At the r²SCAN level, O vacancy decorated with 2 H atoms near the amorphous HfO2/amorphous In2O3 interface (1.0 Å from interface 1 on the amorphous HfO2 side) (remark: one site in one model; shallow levels aren't counted; the passivant doesn't stay bonded at the defect) shows a stable charge across the gap of amorphous In2O3 of 4 e.